Computed values

## RhGeAs in Pmn2_1
r2SCAN results
total DOS at the Fermi energy: 0.193 per eV per atom

## CuZn2Te3 in Cmc2_1
PBE results
total DOS at the Fermi energy: 0.51 per eV per atom

## TiNb3Cu2 in P4mm
r2SCAN results
total DOS at the Fermi energy: 0.833 per eV per atom